Calculated properties

r2SCAN+U run on Fe2WO6 (space group P42/mnm) finished: bulk modulus B = 213 GPa
hybrid DFT (HSE06) run on TiZn (space group Fd3̄m, No. 227) finished: calculated bandgap = 0.00 eV
r2SCAN+rVV10 run on WZ InAs finished: magnetic moment per atom = 0.00 μB/atom
DFT (r2SCAN) run on K₄(CO₃)₂·3H₂O (space group C2/c, No. 15) finished: shear modulus G = 13 GPa, Young's modulus of elasticity = 35 GPa
DFT (r2SCAN) run on double perovskite Ca₂ScSbO₆ finished: density ρ = 4.68 g/cc, energy above the lowest-energy combination of other phases = -54 meV/atom, atomization energy per atom = 5.74 eV atom⁻¹
DFT (r2SCAN) run on Cu₂SnSeS₂ (110) surface (space group Cmc2₁, No. 36) finished: surface energy σ = 0.36 J m-2
DFT (r2SCAN) run on Ni3PdSn4 (space group P21/m) finished: bulk modulus B = 123 GPa
r2SCAN+U+rVV10 run on Na₃Fe₅O₉ (space group C2/c, No. 15) finished: calculated bandgap = 2.63 eV
DFT (r2SCAN) run on Zn₁₆TcSi₁₅O₄₈ (space group P1, No. 1) finished: volume = 11.1 Å³ per atom
r2SCAN+rVV10 run on Ir4Ge5 (space group P-4c2) finished: density ρ = 12.97 g/cc, energy above the lowest-energy combination of other phases = -44 meV/atom, atomization energy per atom = 5.99 eV atom⁻¹
DFT (PBEsol) run on Sc₅Se₈ (space group C2/m, No. 12) finished: magnetic moment per atom = 0.00 μB/atom
DFT (PBEsol) run on Fe₂Si₃ (space group P3̄m1, No. 164) finished: magnetic moment per atom = 0.00 μB/atom
DFT (r2SCAN) run on Sr3W2O9 (space group C2/c), interstitial C (remark: with the framework broken) finished: binding energy E_b of one inserted C atom = -4.59 eV
DFT (r2SCAN) run on ScNiIn (311) surface (space group Pmma, No. 51), slab: large finished: meta-GGA (r2SCAN) adsorption energy for *H = -0.986 eV
hybrid DFT (HSE06) run on Lu₄N₂S₃ (space group C2/m, No. 12) finished: calculated bandgap = 2.39 eV
r2SCAN+rVV10 run on Sc₂PTe (space group R3̄m, No. 166) finished: volume = 21.7 Å³ per atom
the study of a defect (r2SCAN, against HSE06's band edges) run on LuBiO₄ (space group P4/nbm, No. 125), Oᵢ defect finished: formation energy of the defect with the Fermi level at mid-gap, under growth conditions that favour it = 1.99 eV, interstitial E_f at E_F = E_g/2 (elemental chemical potential) = 1.81 eV
DFT (r2SCAN) run on Ca4MnO5 (space group C2/m), (31-2) surface finished: r²SCAN adsorption energy E_ads of molecularly adsorbed H₂ = -0.07 eV
HSE06+D3 run on AgIn₃Sb₂Te₂ (space group Fmm2, No. 42) finished: formation energy from the elements = -0.17 eV atom⁻¹
DFT (r2SCAN) run on In2Al4O9 (space group P-3c1), interstitial Li finished: ΔV on adding one Li atom = 9.2 Å^3, change in total magnetization of the cell upon insertion of one Li atom = 0.00 Bohr magnetons
DFT (r2SCAN) run on Y2Mo3Si4 (space group Pnma) finished: magnetic moment per atom = 0.00 μB/atom
DFT (r2SCAN) run on Ti₄ZnGa₁₁ (space group P4mm, No. 99) finished: bulk modulus B = 112 GPa
DFT (r2SCAN) run on Ba₆Tb₂Al₄O₁₅ (space group P2/c, No. 13) finished: formation energy from the elements = -3.32 eV atom⁻¹
DFT (r2SCAN) run on BiPd₃O₆ (space group Cmmm, No. 65) finished: formation energy from the elements = -0.72 eV atom⁻¹